DFT results

Q: What does PET-OMat-S (machine-learned potential) give for Rh4PtAl5 (space group P4/mmm) (remark: without LO-TO splitting)?
A: The highest zone-center phonon frequency is 387 cm⁻¹.

Q: What does r2SCAN meta-GGA give for TiNb2Ru3 (space group P4/mmm)?
A: The volume is 15 Å³ per atom.

Q: What does optB88-vdW give for WMo8 (space group I4/mmm)?
A: The density of states within about 0.4 eV of the Fermi level is 0.658 states/eV per atom.

Task: estimate the r2SCAN meta-GGA result for a Br dopant on a S site (3-fold site) in TlCuHfS3 (space group Cmcm) (on 1 of 18 sublattice sites).
Answer: substitution energy 0.9 eV

Task: estimate the BEEF-vdW result for a neutral Hg-site vacancy (site 1 of 4) in CdHg4S2Se3 (space group Imm2) (30-atom simulation cell, with respect to the elemental phases) (remark: doubtful: it includes the strain energy of another functional's geometry).
Answer: formation energy 1.6 eV

Q: What does DFT (PBEsol) give for HfZrTa2Si2 (space group I4mm) (remark: without LO-TO splitting)?
A: The highest zone-center phonon frequency is 364 cm⁻¹.

Q: What does HSE06 hybrid DFT give for a neutral Al antisite on the Co site (13-fold site) in Co2Cu2Al3 (space group Cm) (35-atom simulation cell, with respect to the elemental phases) (remark: doubtful: it includes the strain energy of another functional's geometry)?
A: The formation energy is 1.8 eV.

Q: What does HSE06 hybrid DFT give for neutral N in an interstitial position in PdBiSe (space group P3m1) (simulation box of 27 atoms)?
A: The density of states within about 0.4 eV of the Fermi level is 0.347 states/eV per atom.

Q: What does r2SCAN meta-GGA give for a Sc dopant on a Ca site in rock-salt CaO (Sc doping level: 6.25%)?
A: The lattice constant a is 4.767 Å, the mean distance from the doped site to its 6 nearest neighbours is 2.241 Å and the change in volume per atom is -1.714 %.

Q: What does MACE-MPA-0 (machine-learned potential) give for Mg2Sn2GeO8 (space group C2/m)?
A: The bulk modulus is 93 GPa.

Q: What does HISS give for a neutral Al-site vacancy (next to 2 Ag, 4 Al, 1 Co and 3 Ru) in Ru3CoAgAl5 (space group Cm) (simulation box of 30 atoms)?
A: The density of states within about 0.4 eV of the Fermi level is 0.192 states/eV per atom, the spin polarisation near the Fermi level is 4.32 %, the net spin moment of the cell is 9.036 μB and the largest spin moment on one atom is 2.547 μB.

Task: estimate the r2SCAN meta-GGA result for a C dopant on a N site (site 2 of 2) in B5N4P (space group I-4m2) (C doping level: 25%).
Answer: lattice constant c 20.00 Å, mean distance from the doped site to its 4 nearest neighbours 1.625 Å and change in volume per atom 2.110 %

Task: estimate the BEEF-vdW result for Sr2FeO3Br (space group P4/nmm) (remark: doubtful: differences from other cells or methods may come from unequal k-meshes, smearings or other settings).
Answer: spin polarisation near the Fermi level -74.74 %

Q: What does HSE06 hybrid DFT give for a neutral Zn-site vacancy in BaCaZnSb2 (space group Cmc21) (30-atom simulation cell, with respect to the elemental phases) (remark: doubtful: it includes the strain energy of another functional's geometry)?
A: The formation energy is 2.0 eV.

Q: What does HSE06 hybrid DFT give for CsNaCd2Sb2 (space group C2/m)?
A: The calculated band gap is 0.3 eV.

Task: estimate the BEEF-vdW result for Se substituting for S (site 2 of 3) in Sc5GeS5 (space group C2/m) (1 in 20).
Answer: density of states within about 0.4 eV of the Fermi level 0.242 states/eV per atom